Computed values

Task: estimate the r2SCAN result for MnAl2 (C2/c, no. 15) (non-spin-polarized).
Answer: density 4.64 g/cm³, cohesive energy 3.51 eV/atom and states at Fermi level 1.318 per eV per atom

Q: What does r2SCAN give for Cu4MoO5 (P4_2nm, no. 102)?
A: The net magnetic moment is 0.00 μB per atom.